1. InGaZnO4 (amorphous, low density, 5.53 g/cm³), O atom (neighbours Ga at 1.91 Å (which has 4 O), Zn at 1.98 Å (4 O), Zn at 2.06 Å (4 O), In at 2.27 Å (5 O); 2.33 Å from the defect) at an O vacancy (charge +2; the missing O was bonded to 1 Ga and 2 Zn; nearest metals Zn at 2.2 Å, Ga at 2.3 Å, Zn at 2.5 Å, Zn at 3.1 Å and Ga at 3.7 Å): r²SCAN with a full core hole (remark: such values missed their lab check; a learned potential made the glass) shift of the onset of the O K-edge absorption (relative to the same atom without the defect) 0.38 eV, shift of the centroid of the O K-edge absorption (relative to the same atom without the defect) -0.23 eV